Q: What does r²SCAN+rVV10 give for a hole trapped by its own lattice distortion in C7H10Al3FNO12P3 in P-1, no. 2?
A: The trapping energy is 1.27 eV, the level above valence band is 2.82 eV, the distortion energy is 1.55 eV and the hopping barrier is 0.58 eV.

Task: estimate the r²SCAN+rVV10 with HSE06 band edges result for a vacancy on the Cl sublattice (VCl) in NbSe2Cl2 in P-1, no. 2 (2i site at (0.42, 0.85, 0.22), under the growth conditions most favorable for the defect).
Answer: formation energy with Fermi level at valence band top (charge +1) 0.83 eV, formation energy with Fermi level at valence band top (charge 0) 1.72 eV and formation energy with Fermi level at valence band top (charge -1) 2.77 eV